r2SCAN+U gives CaNiMn2O6 (calcium nickel manganese oxide) [No. 65] a volume of 10 Å³/atom.